DFT results

AmOAt [P4/nmm, #129] was studied in r2SCAN+rVV10, where its unsigned on-site spin magnetic moment (Am, w/ SOC) equals 5.28 Bohr magnetons and its net μ_spin (SOC) equals 5.87 μB per formula unit.